Computed values

near-interfacial O-DB (backed by 2 Hf, H added) in the amorphous HfO2/1L-MoS2 stack, 1.5 Å into the a-HfO2 from interface 2
functional: HSE06+D3(BJ)
remark: one site in one model; shallow levels aren't counted; a lower structure may be missing
equilibrium defect charge for any Fermi-level position within the band gap of monolayer MoS2: 0.00 e